compound  system  method  remark  result
H_i in a-In-Ti-O (In:Ti = 5:1)  155-atom sample no. 1  HISS  a learned potential made the glass; the activation energy is too high, to judge by measurements on In-Ga-Zn oxides; the highest saddle's energy is only estimated  long-range migration barrier from the deepest site (charge +1) 1.67 eV
O vacancy in amorphous In–Ga–Zn–O with a cation ratio In:Ga:Zn of 3:2:1  174-atom sample no. 6  HSE  a learned potential made the glass; not checked against measurements; corrected for the glass's own relaxation  long-range migration barrier from the deepest site (charge +2) 1.76 eV